rev-vdW-DF2 gives SiH2N(CH3)2* → SiHN(CH3)2* + H* on W(110) a r(Si···H) of the scissile bond in the transition structure of 1.98 angstrom, an imaginary frequency of the transition state (magnitude, rigid slab) of 420 cm^-1 and a transition-state net Bader charge of the adsorbate of -0.46 e.

rev-vdW-DF2 predicts that the decomposition of adsorbed SiHOCH3 to adsorbed SiOCH3 and adsorbed H on silicon-terminated HfSi(210) (indexed with b < c < a) has a r(Si···H) of the scissile bond in the transition structure of 2.15 angstrom, an imaginary frequency of the transition state (magnitude, rigid slab) of 752 cm^-1, a transition-state net Bader charge of the adsorbate of -0.71 e and a ZPE correction to the forward barrier of -0.09 eV.

rev-vdW-DF2 predicts that H abstraction from SiH2OCH(CH2N(CH3)2)(CH3)* by the Si-terminated NiSi2(111) surface to give SiHOCH(CH2N(CH3)2)(CH3)* and H* has a r(Si···H) of the scissile bond in the transition structure of 2.10 angstrom, an imaginary frequency of the transition state (magnitude, rigid slab) of 353 cm^-1, a transition-state net Bader charge of the adsorbate of -0.42 e and a ZPE correction to the forward barrier of -0.10 eV.

rev-vdW-DF2 gives SiH3* → SiH2* + H* on Ru(10-11) a r(Si···H) of the scissile bond in the transition structure of 2.25 angstrom, an imaginary frequency of the transition state (magnitude, rigid slab) of 360 cm^-1 and a transition-state net Bader charge of the adsorbate of 0.23 e.